Computed values

Crystal	Method	Remark	E_TS − E_IS, with the adsorbed reactant as initial state [eV]
conversion of the ring species cyclo[CCCH2CH2CCHCH2CH]* to cyclo[CCCH2CH2CCCH2CH]* with release of H* onto Ir(100)	rev-vdW-DF2	this method missed its lab check	0.18